Computed values

r²SCAN+rVV10 gives Rb2ZnSiTe4 (space group I-42m) a shortest Si–Te distance of 2.54 Å, a shortest Zn–Te distance of 2.69 Å and a nearest-neighbour spacing d(Rb–Rb) of 3.48 Å. DFT-r2SCAN predicts that BiMo2S2 (space group P21/m) has a shortest Mo–S distance of 2.35 Å and a shortest Bi–Mo distance of 2.99 Å. r²SCAN+rVV10 gives orthorhombic cesium rubidium gold arsenide (CsRbAuAs) (space group Ama2, No. 40) a shortest Au–As distance of 2.50 Å, a shortest Rb–As distance of 3.55 Å and a shortest Cs–As distance of 3.62 Å. r²SCAN+rVV10 gives rhombohedral potassium cerium uranium selenide (K₃CeU₃Se₈) (space group R3̄m, No. 166) a shortest U–Se distance of 2.91 Å, a shortest Ce–Se distance of 2.97 Å and a shortest K–Se distance of 3.30 Å. DFT-r2SCAN predicts that Sc8Al (space group I4/mmm) has a nearest-neighbour spacing d(Sc–Sc) of 3.08 Å and a shortest Sc–Al distance of 3.13 Å. DFT-r2SCAN predicts that rhombohedral lanthanum scandium selenide (LaScSe₂) (space group R3m, No. 160) has a shortest Sc–Se distance of 2.70 Å and a shortest La–Se distance of 3.02 Å. DFT-r2SCAN predicts that monoclinic Rh-Pt-Ga compound Rh₃PtGa (space group C2/c, No. 15) has a shortest Rh–Ga distance of 2.67 Å, a shortest Rh–Pt distance of 2.67 Å and a nearest-neighbour spacing d(Rh–Rh) of 2.69 Å. DFT-r2SCAN gives monoclinic Sr-Mg-Pd compound Sr₄Mg₃Pd₂ (space group C2/m, No. 12) a shortest Mg–Pd distance of 2.74 Å and a shortest Sr–Pd distance of 3.16 Å. DFT-r2SCAN gives orthorhombic lanthanum copper scandium sulfide (La₂CuScS₅) (space group Cmc2₁, No. 36) a shortest Cu–S distance of 2.27 Å, a shortest Sc–S distance of 2.48 Å and a shortest La–S distance of 2.88 Å. DFT-r2SCAN gives tetragonal lanthanum ruthenium gallium carbide (LaRu₂Ga₂C) (space group P4/mmm, No. 123) a shortest Ru–C distance of 2.06 Å, a shortest Ru–Ga distance of 2.58 Å and a shortest La–C distance of 2.85 Å. DFT-r2SCAN gives rhombohedral Nd₄Si₃S₁₂ (space group R3c, No. 161) a shortest Si–S distance of 2.11 Å and a shortest Nd–S distance of 2.86 Å. DFT-r2SCAN predicts that tetragonal magnesium rhodium indium silicide (Mg₂Rh₅InSi₂) (space group P4/mbm, No. 127) has a shortest Rh–Si distance of 2.32 Å, a shortest Mg–Si distance of 2.72 Å and a shortest Rh–In distance of 2.72 Å. DFT-r2SCAN predicts that tetragonal Ta-Cr compound Ta₂Cr (space group I4/mmm, No. 139) has a shortest Ta–Cr distance of 2.68 Å. DFT-r2SCAN predicts that hexagonal Nb-Pt-Zn compound Nb₂PtZn₃ (space group P6₃/mmc, No. 194) has a nearest-neighbour spacing d(Zn–Zn) of 2.43 Å, a shortest Pt–Zn distance of 2.55 Å and a shortest Nb–Zn distance of 2.94 Å. r²SCAN+rVV10 predicts that rhombohedral LiBiGe₃Te₅ (space group R3m, No. 160) has a shortest Ge–Te distance of 2.85 Å, a shortest Li–Te distance of 2.91 Å and a shortest Bi–Te distance of 3.09 Å. r²SCAN+rVV10 predicts that orthorhombic cesium lithium vanadium selenide (Cs₂LiVSe₄) (space group Fddd, No. 70) has a shortest V–Se distance of 2.28 Å, a shortest Li–Se distance of 2.50 Å and a shortest Cs–Se distance of 3.60 Å. DFT-r2SCAN gives orthorhombic Ba-Ag-Zn compound Ba₂AgZn (space group Amm2, No. 38) a shortest Ag–Zn distance of 2.83 Å, a shortest Ba–Ag distance of 3.38 Å and a shortest Ba–Zn distance of 3.40 Å. DFT-r2SCAN gives monoclinic barium silver gold nitride (Ba₈Ag₂AuN) (space group P2/m, No. 10) a shortest Ba–N distance of 2.75 Å, a shortest Ba–Au distance of 3.27 Å and a shortest Ba–Ag distance of 3.38 Å. DFT-r2SCAN predicts that SnSiO3 (space group P2/c) has a shortest Si–O distance of 1.59 Å and a shortest Sn–O distance of 2.06 Å. r²SCAN+rVV10 predicts that trigonal bismuth selenide (Bi₂Se) (space group P3̄m1, No. 164) has a shortest Bi–Se distance of 2.94 Å and a nearest-neighbour spacing d(Bi–Bi) of 3.04 Å. DFT-r2SCAN gives rhombohedral barium lutetium tungsten oxide (Ba₆Lu₂W₃O₁₈) (space group R3̄m, No. 166) a shortest W–O distance of 1.84 Å, a shortest Lu–O distance of 2.14 Å and a shortest Ba–O distance of 2.73 Å. r²SCAN+rVV10 predicts that monoclinic C₉H₆INO (space group P2₁/c, No. 14) has a shortest C–H distance of 1.08 Å, a shortest O–N distance of 1.29 Å, a shortest C–N distance of 1.34 Å, a nearest-neighbour spacing d(C–C) of 1.37 Å and a shortest C–I distance of 2.12 Å. DFT-r2SCAN gives Sr2NiIr3As4 (space group P-4m2) a shortest Ir–As distance of 2.47 Å, a shortest Ni–As distance of 2.51 Å and a shortest Sr–As distance of 3.25 Å. DFT-r2SCAN gives orthorhombic Pd-Pt-Sn compound Pd₅PtSn₄ (space group Immm, No. 71) a shortest Pd–Sn distance of 2.59 Å and a shortest Pt–Sn distance of 2.63 Å.